DFT (r2SCAN) gives Ba3Pd4Al7 [C2/m] a reflectance at a wavelength of 450 nm of 41 %, a reflectance at a wavelength of 550 nm of 46 %, a reflectance at a wavelength of 633 nm of 55 % and a reflectance at a wavelength of 650 nm of 57 %. DFT (r2SCAN) predicts that LaY4Sc2 [P1] has a La 5d orbital occupancy per atom of 2.6, a centroid of the occupied La 5d PDOS (EF = 0) of -1.04 eV, a La 4f orbital occupancy per atom of 0.1, a centroid of the occupied La 4f PDOS (EF = 0) of -0.51 eV, an Y 4d orbital occupancy per atom of 2.1 and a centroid of the occupied Y 4d PDOS (EF = 0) of -0.91 eV. DFT (r2SCAN) predicts that TiAuZn [P63/mmc] has a ρλ along the worst axis of 22.8 ×10⁻¹⁶ Ω m². DFT (r2SCAN) gives HfNiRhAu [Pmmm] an absorption cross section per unit volume of a small sphere in water from 400 to 700 nm of 7.4 μm²/μm³ and an absorption cross section per unit volume of a small sphere in water from 700 to 1350 nm of 1.7 μm²/μm³. DFT (r2SCAN) gives CaMg2AsN [P4/mmm] a formation energy of -1.00 eV atom⁻¹. r²SCAN+rVV10 predicts that ScSI [Pmmn] has a Vzz at the Sc nucleus of 0.37 ×10²¹ V/m², a Sc quadrupolar asymmetry parameter ηQ of 0.29, a modulus of the scandium nuclear quadrupole coupling e²Qq/h of 1.94 MHz, a max. NQR freq. (Sc) of 0.413 MHz, a Vzz at the S nucleus of 0.70 ×10²¹ V/m² and a S quadrupolar asymmetry parameter ηQ of 0.98. r²SCAN+U predicts that RbMnNpBr6 [P-31c] has a mean atomic volume of 38.5 Å³/atom. DFT (r2SCAN) predicts that Sr2Ir3ZnSb4 [P-4m2] has a calculated E_gap of 0.00 eV.